La2CrCo3P4 (P-4m2) by MACE-MPA-0 (machine-learned potential) → Voigt–Reuss–Hill shear modulus 70.78 GPa, VRH Young's modulus 178.8 GPa, second-order elastic constant C11 217.3 GPa, second-order elastic constant C12 68.80 GPa, second-order elastic constant C13 86.64 GPa, second-order elastic constant C33 214.5 GPa
In₅AgAu₃ (I4̄m2, no. 119) by WC → electronic DOS in a window of about ±0.2 eV centered on the Fermi energy 0.342 states/eV per atom
Mn₂YbLiP₂ (P3̄m1, no. 164) by BEEF-vdW (remark: not the ground state; doubtful: differences from other cells or methods may come from unequal k-meshes, smearings or other settings) → electronic DOS in a window of about ±0.2 eV centered on the Fermi energy 0.757 states/eV per atom
2H β-gallium selenide, -1% strain applied along the [0001] axis by r2SCAN+D3(BJ) → strong-absorption edge at α = 10 × 10⁴ cm⁻¹ 3.127 eV, reflectance R at λ = 589 nm 24.99 %, refractive index at 589 nm 2.998, extinction coefficient κ (λ = 589 nm) 0.049, refractive index at 193 nm 1.846, extinction coefficient κ (λ = 193 nm) 2.028 [measured: unstrained GaSe (phase not stated): refractive index = 2.75 (single crystal, at 1547 nm)]
V₂ZrN (Cmmm, no. 65) by HSE06 → calculated band gap Eg 0.00 eV
Mg₂SrP₂O₈ (P3̄, no. 147) by PBEsol → bulk modulus 80 GPa
Ta₂Ru₂C₃ (C2/m, no. 12) by r2SCAN+rVV10 → average volume per atom 11.7 Å³/atom
MnLaGe (Pmmn, no. 59), magnetic moments in a 90° spiral by HISS (remark: doubtful: it includes the strain energy of another functional's geometry) → energy relative to the solution from a ferromagnetic initial guess -270.1 meV per Mn atom